Calculated properties

Calculations on a C atom (in a molecule with no bond to the surface; bonded to 3 H and N) of intact adsorbed MeNH2 on α-cristobalite SiO2(101) surface with 4.9 single silanol groups per nm² (coverage 0.61 per nm²) with HSE06 ΔSCF on r²SCAN+rVV10 geometries (remark: not checked against measurements) yield a core-level C 1s binding-energy shift (relative to C bonded to 3 H and N in gaseous MeNH2) of -0.04 eV. With r²SCAN ΔSCF on r²SCAN+rVV10 geometries, we obtain for a C atom (in C2H5O; bonded to 3 H and C) of reacted Si(OEt)4 (split into C6H15O3Si (on Hf and O) and C2H5O (on Hf)) on bare monoclinic HfO2(001) (coverage 0.95 per nm²) (remark: not checked against measurements; the surface is metastable, as it has a lower form; other products may be lower) a core-level C 1s binding-energy shift (relative to C bonded to 3 H and C in gaseous Si(OEt)4) of 0.10 eV, an initial-state part of the C 1s shift (relative to C bonded to 3 H and C in gaseous Si(OEt)4) of 1.22 eV and a final-state (screening) part of the C 1s shift (relative to C bonded to 3 H and C in gaseous Si(OEt)4) of -1.12 eV. Calculations on a C atom (in C4H10Al; bonded to 3 H and C; one of 2 alike) of reacted AlEt3 (split into C4H10AlF (with F from the slab, on F) and C2H5 (on Si)) on fluorine-passivated Si(100)-2×1 surface with a single F on every dimer atom (coverage 0.85 per nm²) with HSE06 ΔSCF on r²SCAN+rVV10 geometries (remark: not checked against measurements; other products may be lower) yield a core-level C 1s binding-energy shift (relative to C bonded to 3 H and C in gaseous AlEt3) of -0.24 eV. With HSE06 ΔSCF on r²SCAN+rVV10 geometries, we obtain for a C atom (bonded to 4 C; one of 2 alike) of intact adsorbed 2,2,6,6-tetramethyl-3,5-heptanedione (enol) on amorphous Al2O3 with 7.2 OH per nm² (coverage 0.45 per nm²) (remark: not checked against measurements; one small patch, and a learned potential made the glass; the surface is metastable, as it has a lower form) a core-level C 1s binding-energy shift (relative to C bonded to 4 C in gaseous Hthd, a mean over 2 such atoms) of -0.04 eV. Calculations on a C atom (bonded to 4 Si at 1.86 to 1.90 Å; 2.3 Å from the defect's centre; 3.7 Å into the 4H-SiC from the interface) at interstitial H (charge -1; 5.5 Å into the 4H-SiC from the interface) in a stack of SiO2 on 4H-SiC(1-100) with r²SCAN ΔSCF on HSE06 geometries (remark: atoms' shifts narrowly missed their lab check; one small model of the interface) yield a core-level C 1s binding-energy shift (relative to the same atom without the defect) of -0.74 eV. Calculations on a C atom (bonded to 3 H and Si; C-Si 1.85 Å; one of 5 alike) of intact adsorbed SiMe3(NHSiMe3) on bare (0001)-oriented β-Si3N4 surface (coverage 0.67 per nm²) with HSE06 ΔSCF on r²SCAN+rVV10 geometries (remark: not checked against measurements; the surface is metastable, as it has a lower form; at best metastable, as a reacted form is lower) yield a core-level C 1s binding-energy shift (relative to C bonded to 3 H and Si in gaseous SiMe3(NHSiMe3)) of 0.65 eV.